Computed values

Ga2NP [Cm] by r2SCAN (remark: doubtful: the result may have an error that comes from the set-up or the analysis) → mean distance from the Ga site to its first shell of neighbours 2.066 Å